DFT results

When Cu4Ge2HI4Br (P-3m1) is calculated with HSEsol, the volume is 26 Å³ per atom.

We ran r²SCAN+U on FeAl(BO3)2 (R32) and found that its volume is 8 Å³ per atom.

When Sb2Se (P-3m1) is calculated with r²SCAN+D4, the volume is 29 Å³ per atom.

We ran r²SCAN+U on UWO6 (P1) and found that its volume is 15 Å³ per atom.